Relaxed structures from a DFT study of the reaction H* + H* → H2(g) (recombinative desorption) at two bonded surface atoms (In-H and N-H) on otherwise clean GaN(10-10)

They can include metastable forms and reference structures, such as a clean host or a free molecule. Learned potentials proposed many of the starting structures, and made any amorphous part.

A slab (Ga47H18InN48), relaxed in r2SCAN+rVV10 with the first 48 atoms held:
114
Lattice="12.7076 0 0 0 10.3482 0 0 0 22.5" pbc="T T F"
H 0 4.658 6
H 3.177 4.658 6
H 6.354 4.658 6
H 9.531 4.658 6
H 0 9.832 6
H 3.177 9.832 6
H 6.354 9.832 6
H 9.531 9.832 6
H 0 2.281 6.529
H 3.177 2.281 6.529
H 6.354 2.281 6.529
H 9.531 2.281 6.529
H 0 7.455 6.529
H 3.177 7.455 6.529
H 6.354 7.455 6.529
H 9.531 7.455 6.529
Ga 0 0 7.483
Ga 3.177 0 7.483
Ga 6.354 0 7.483
Ga 9.531 0 7.483
N 0 1.949 7.483
N 3.177 1.949 7.483
N 6.354 1.949 7.483
N 9.531 1.949 7.483
Ga 0 5.174 7.483
Ga 3.177 5.174 7.483
Ga 6.354 5.174 7.483
Ga 9.531 5.174 7.483
N 0 7.123 7.483
N 3.177 7.123 7.483
N 6.354 7.123 7.483
N 9.531 7.123 7.483
Ga 1.589 2.587 8.4
Ga 4.765 2.587 8.4
Ga 7.942 2.587 8.4
Ga 11.119 2.587 8.4
N 1.589 4.536 8.4
N 4.765 4.536 8.4
N 7.942 4.536 8.4
N 11.119 4.536 8.4
Ga 1.589 7.761 8.4
Ga 4.765 7.761 8.4
Ga 7.942 7.761 8.4
Ga 11.119 7.761 8.4
N 1.589 9.71 8.4
N 4.765 9.71 8.4
N 7.942 9.71 8.4
N 11.119 9.71 8.4
N 1.599 1.934 10.223
N 4.765 1.926 10.22
N 7.932 1.934 10.223
N 11.119 1.924 10.217
Ga 1.59 5.125 10.246
Ga 4.765 5.136 10.236
Ga 7.941 5.125 10.246
Ga 11.12 5.132 10.248
N 1.588 7.091 10.219
N 4.765 7.097 10.219
N 7.943 7.091 10.219
N 11.119 7.097 10.22
Ga 1.585 10.32 10.24
Ga 4.765 10.314 10.241
Ga 7.945 10.32 10.24
Ga 11.119 10.308 10.245
Ga 0.002 2.582 11.103
Ga 9.528 2.582 11.103
Ga 0 7.763 11.105
Ga 3.173 7.767 11.095
Ga 6.358 7.767 11.095
Ga 9.531 7.762 11.104
N 3.173 9.696 11.147
N 6.358 9.696 11.147
Ga 3.201 2.571 11.157
Ga 6.33 2.571 11.157
N 0.002 4.521 11.168
N 3.192 4.519 11.172
N 6.338 4.519 11.173
N 9.529 4.521 11.168
N 0.001 9.698 11.162
N 9.53 9.698 11.162
N 3.136 1.905 12.993
N 6.395 1.905 12.993
N 9.549 1.906 12.993
N 12.689 1.905 12.993
Ga 3.145 5.138 13.035
Ga 6.386 5.138 13.035
N -0.001 7.077 12.994
N 3.175 7.087 12.991
N 6.355 7.087 12.99
N 9.532 7.077 12.993
Ga 9.532 5.134 13.091
Ga 12.706 5.134 13.092
Ga 3.149 10.322 13.057
Ga 6.381 10.321 13.057
Ga 9.534 10.308 13.089
Ga 12.704 10.308 13.089
Ga 1.571 2.72 13.619
Ga 7.96 2.72 13.619
Ga 11.119 2.733 13.637
Ga 1.584 7.902 13.632
Ga 4.765 7.937 13.598
Ga 7.947 7.902 13.631
Ga 11.119 7.898 13.634
N 4.765 9.724 13.848
N 1.593 4.517 13.898
N 7.938 4.517 13.898
N 11.119 4.523 13.902
N 4.765 4.606 13.928
N 1.583 9.688 13.894
N 7.948 9.687 13.894
N 11.119 9.686 13.894
In 4.766 2.449 14.314
H 4.765 5.024 14.858
H 4.768 2.096 15.986

A slab (Ga47H16InN48), relaxed in r2SCAN+rVV10 with the first 48 atoms held:
112
Lattice="12.7076 0 0 0 10.3482 0 0 0 22.5" pbc="T T F"
H 0 4.658 6
H 3.177 4.658 6
H 6.354 4.658 6
H 9.531 4.658 6
H 0 9.832 6
H 3.177 9.832 6
H 6.354 9.832 6
H 9.531 9.832 6
H 0 2.281 6.529
H 3.177 2.281 6.529
H 6.354 2.281 6.529
H 9.531 2.281 6.529
H 0 7.455 6.529
H 3.177 7.455 6.529
H 6.354 7.455 6.529
H 9.531 7.455 6.529
Ga 0 0 7.483
Ga 3.177 0 7.483
Ga 6.354 0 7.483
Ga 9.531 0 7.483
N 0 1.949 7.483
N 3.177 1.949 7.483
N 6.354 1.949 7.483
N 9.531 1.949 7.483
Ga 0 5.174 7.483
Ga 3.177 5.174 7.483
Ga 6.354 5.174 7.483
Ga 9.531 5.174 7.483
N 0 7.123 7.483
N 3.177 7.123 7.483
N 6.354 7.123 7.483
N 9.531 7.123 7.483
Ga 1.589 2.587 8.4
Ga 4.765 2.587 8.4
Ga 7.942 2.587 8.4
Ga 11.119 2.587 8.4
N 1.589 4.536 8.4
N 4.765 4.536 8.4
N 7.942 4.536 8.4
N 11.119 4.536 8.4
Ga 1.589 7.761 8.4
Ga 4.765 7.761 8.4
Ga 7.942 7.761 8.4
Ga 11.119 7.761 8.4
N 1.589 9.71 8.4
N 4.765 9.71 8.4
N 7.942 9.71 8.4
N 11.119 9.71 8.4
N 1.589 1.927 10.218
N 4.765 1.927 10.227
N 7.941 1.927 10.218
N 11.119 1.921 10.214
Ga 1.592 5.129 10.25
Ga 4.765 5.131 10.249
Ga 7.939 5.129 10.25
Ga 11.119 5.133 10.245
N 1.588 7.094 10.219
N 4.765 7.095 10.219
N 7.943 7.094 10.219
N 11.119 7.097 10.22
Ga 1.587 10.312 10.243
Ga 4.765 10.311 10.244
Ga 7.944 10.312 10.243
Ga 11.119 10.305 10.246
Ga 3.179 2.585 11.125
Ga 6.351 2.585 11.125
Ga 9.534 2.583 11.1
Ga 12.705 2.583 11.1
Ga 0.001 7.761 11.104
Ga 3.176 7.761 11.101
Ga 6.355 7.761 11.101
Ga 9.53 7.761 11.104
N 0 4.519 11.163
N 3.183 4.523 11.181
N 6.347 4.523 11.181
N 9.531 4.519 11.163
N 0.001 9.696 11.164
N 3.175 9.693 11.153
N 6.355 9.693 11.153
N 9.53 9.696 11.164
N 3.09 1.872 12.975
N 6.44 1.872 12.975
N 9.556 1.9 12.987
N 12.682 1.9 12.988
N 3.171 7.103 12.989
N 6.36 7.103 12.989
N 9.534 7.076 12.992
N 12.704 7.076 12.992
Ga 9.533 5.135 13.084
Ga 12.705 5.135 13.084
Ga 3.173 5.158 13.097
Ga 6.358 5.158 13.097
Ga 3.154 10.29 13.069
Ga 6.377 10.29 13.069
Ga 9.535 10.304 13.09
Ga 12.703 10.304 13.09
Ga 1.547 2.727 13.622
Ga 7.984 2.727 13.622
Ga 11.119 2.734 13.636
Ga 1.578 7.899 13.638
Ga 4.765 7.905 13.649
Ga 7.953 7.898 13.638
Ga 11.119 7.896 13.635
N 1.586 4.517 13.893
N 7.945 4.517 13.892
N 11.119 4.523 13.898
N 1.578 9.685 13.905
N 4.765 9.714 13.882
N 7.953 9.685 13.905
N 11.119 9.684 13.897
In 4.765 2.69 13.953
N 4.765 4.719 14.011
